rhombohedral B6C2F12 [R-3] by rev-vdW-DF2 -> V/N 12.6 Å^3/atom
monoclinic Mo4Ir5Ge [P21/c] by r²SCAN -> formation enthalpy -0.28 eV atom⁻¹
tetragonal ScCo2Sn [I4/mmm] by r²SCAN -> D_calc 7.77 g cm⁻³, energy above the convex hull of competing phases 20 meV atom⁻¹, cohesive energy 4.53 eV atom⁻¹, D(EF) 0.27 per eV per atom
tetragonal YV6W [P4/nmm] by r²SCAN -> formation enthalpy 0.03 eV atom⁻¹
monoclinic cobalt monosilicide (CoSi) [P21/c], (10-1)-oriented surface, no spin by r²SCAN -> work function φ 4.85 eV [observed: CoSi (P213): work function = 4.87 eV (polycrystal)]
orthorhombic SrHgTa2O7 [Imma] by HSE06 -> V/N 13.4 Å^3/atom
tetragonal DyMnSi [P4/nmm] by r²SCAN -> modulus of rigidity 65 GPa, Young's modulus 157 GPa
tetragonal CaMn2Co5 [P4/nmm] by r²SCAN (remark: the magnetic order is undecided) -> maximum local moment m_max 3.24 Bohr magnetons, magnetisation μ0M 1.38 T, abs(P(EF)) 25 %, E(lowest non-FM order) − E(FM) 1 meV per magnetic atom